* Ru7Ti3Ta2 (P3m1): r2SCAN (remark: doubtful: the cell and its end members may not have kept one structure) energy of mixing from Ti5Ru7 and Ta5Ru7 in the P-3m1 structure -8.154 meV/atom